DFT results

MACE-MPA-0 (machine-learned potential) gives CrAlF5 in Immm a volume of 12.4 Å³/atom.